Task: estimate the vdW-DF-cx result for MoZn6 (space group Fm-3m, No. 225).
Answer: B_0 113 GPa

Task: estimate the DFT (PBEsol) result for RbNaLiNiO2 (space group I-4m2, No. 119).
Answer: crystallographic density D_x 3.753 g/cc, mean NN distance 2.128 Å, unit-cell parameter a 4.408 Å, lattice constant c 9.385 Å and mean bond length between the Rb site and its 22 nearest neighbours 3.305 Å

Task: estimate the HSE06+D3 result for CHN5O3 (space group Cc) (-2.4% uniaxial strain along [001], other dimensions held) (remark: doubtful).
Answer: hole effective mass (harmonic mean over directions) 4.790 m₀

Task: estimate the PBEsol+U result for LiNbO3-type magnesium titanate (space group R3c, No. 161).
Answer: electron band mass 1.81 m₀